Simulation summary

According to r2SCAN meta-GGA, orthorhombic VCoNi in Imm2 (non-spin-polarized) has a bulk modulus K of 237 GPa.

At the r²SCAN+rVV10 level, BaFe2Cl8 in I-4 shows a largest atom-resolved magnetic moment of 3.80 μB, a spontaneous magnetization of 0.00 T and an energy change from FM to the most stable non-FM ordering of -4 meV per magnetic atom.